{"formula": "amorphous SiO₂ with 4.1 OH per 100 Å² of surface", "case": "reaction O-H* + Hf(MeCp)2Me(OMe) → O-Hf(MeCp)2(OMe)* + CH4 (Hf(MeCp)2Me(OMe) = methoxo(methyl)bis(methylcyclopentadienyl)hafnium) at a full inhibitor layer of (dimethylamino)trimethylsilane (bound by SiMe3(NMe2) + H* → SiC3H9* + C2H7N; 2.8 per nm²), less one molecule per cell,, 1.45 nm² supercell, gas pressure 10 Pa", "xc": "transition-state theory on optB88-vdW//r2SCAN+rVV10", "remark": "not checked against measurements; one patch of a glass that a learned potential made; the slab has a lower form; with estimated vibrations", "log10 of the rate constant of the reaction from the adsorbed state in s⁻¹ (250 °C)": -1.9}
{"formula": "amorphous Al₂O₃ with 7.2 OH per 100 Å² of surface", "case": "reaction O-H* + Mo(NtBu)2(NMe2)2 → O-Mo(NtBu)2(NMe2)* + HNMe2 (Mo(NtBu)2(NMe2)2 = bis(tert-butylimido)bis(dimethylamido)molybdenum) at a full inhibitor layer of ethanol (bound by EtOH + OH* → C2H5O* + H2O; 5.4 per nm²), 1.11 nm² supercell, gas pressure 10 Pa", "xc": "transition-state theory on optB88-vdW//r2SCAN+rVV10", "remark": "not checked against measurements; a surface atom is drawn up, over an unknown barrier; an unconfirmed saddle; crowded by its periodic images; one patch of a glass that a learned potential made; the slab has a lower form; with estimated vibrations", "log10 of the rate constant of the reaction from the adsorbed state in s⁻¹ (250 °C)": -15.4}